Simulation summary

rev-vdW-DF2 run on CH3 on acac-precovered Ru(0001) (2.5 acac/nm²), 1.59 nm² cell, acac: acetylacetonate finished: d_min(C–Ru), adsorbate C to surface Ru = 2.27 Å, longest C-H bond length in the adsorbate = 1.13 Å